Calculated properties

r2SCAN+U gives NiEu₂BaO₅ in Immm a principal EFG component Vzz at the Ba site of 10.0 ×10²¹ V/m², a ηQ(Ba) of 0.82, a Ba quadrupolar coupling constant CQ (absolute value) of 57.3 MHz, a maximum barium nuclear quadrupole resonance (NQR) frequency of 31.7 MHz, a principal EFG component Vzz at the Ni site of -7.23 ×10²¹ V/m² and a ηQ(Ni) of 0.12. r2SCAN+SOC predicts that SnN₂S₂ in C2/m has a Seebeck coefficient S of the undoped material at 900 K of -430 uV/K. r²SCAN predicts that Al₂BeSiN₄ in I4̄2m (remark: signs depend on the cell's orientation) has a clamped-ion electro-optic coefficient r41 of 0.14 pm/V and a clamped-ion electro-optic coefficient r63 of 0.14 pm/V. r²SCAN predicts that NiTaBaS₃ in P2₁/m has an average Bader volume of Ba of 24.2 Å^3, an average Bader volume of Ni of 11.6 Å^3, an average Bader volume of Ta of 13.2 Å^3 and an average Bader volume of S of 22.8 Å^3. r²SCAN predicts that iridium-193 Mössbauer spectra of Sn₄ZnIr in C2/m has an Ir quadrupole splitting of 0.46 mm/s, a principal EFG component Vzz at the Ir site of 2.81 ×10²¹ V/m² and a ηQ(Ir) of 0.63. r2SCAN+rVV10 gives the Hf(0001)/NaCl(001) interface an equilibrium interface separation deq of 3.07 Å. r²SCAN predicts that Sc5PdAu4 in P4/mmm has a ηQ(Pd) of 0.00, a Pd quadrupolar coupling constant CQ (absolute value) of 0.821 MHz and a maximum palladium nuclear quadrupole resonance (NQR) frequency of 0.246 MHz. r2SCAN+rVV10 predicts that R-3m RbLaS2(0001) on I-42d SiO2(101) has a work of separation W_sep of 0.09 J/m², a shortest nearest-neighbor distance across the interface of 3.12 Å and an interface dipole barrier of -0.18 eV. r2SCAN+rVV10 predicts that gold-197 Mössbauer spectra of InAuS₂ in Ibam has an Au quadrupole splitting of -5.32 mm/s, a principal EFG component Vzz at the Au site of -50.1 ×10²¹ V/m² and a ηQ(Au) of 0.05. r2SCAN with HSE06 band edges gives interstitial Zn in ZnSeO3 in Pnma (in the growth that favours it most) (remark: further charges may be stable) a formation energy E_f of the defect with charge +2 for a Fermi level at the top of the valence band of -0.67 eV. r2SCAN+SOC gives Pt₅CrSb in P4/mmm a Cr orbital magnetic moment (spin quantization axis along c) of 0.146 Bohr magnetons, a Sb orbital magnetic moment (spin quantization axis along c) of -0.003 Bohr magnetons, a chromium orbital moment m_orb for S ∥ a of 0.110 Bohr magnetons and an antimony orbital moment m_orb for S ∥ a of 0.001 Bohr magnetons. r2SCAN+SOC predicts that Ir₃CoTi₄ in I4/mmm has a Ti orbital moment for magnetization along [021] of -0.003 Bohr magnetons and a Co orbital moment for magnetization along [021] of 0.049 Bohr magnetons. r2SCAN+SOC gives Sc2MnIr3Si4 in P-4m2 a m_orb(Sc) for M ∥ b of 0.012 Bohr magnetons and a m_orb(Mn) for M ∥ b of 0.066 Bohr magnetons. r2SCAN with HSE06 band edges gives a Fe atom occupying a Bi lattice site in epsilon-Bi₂O₃ a trap depth Ec − Et (0/−) of 0.90 eV. r2SCAN+rVV10 with HSE06 band edges gives a Pt(100)/Bi₁₂SiO₂₀(110) Schottky contact (remark: this method failed a lab check: a barrier's change between two metals on one substrate) an electron injection barrier of 1.42 eV. r²SCAN gives CaIrF₆·2H₂O in P2₁/c a principal EFG component Vzz at the Ir site of -43.1 ×10²¹ V/m² and a ηQ(Ir) of 0.01.